According to DFT (LDA), Mn at the (210)[001] Σ5 STGB of bcc Mo (substituting for Mo, 1.13 solute atoms per nm²) (remark: the functionals differ on the solute's moment) has a magnetic moment of the Mn solute of 0.00 μB.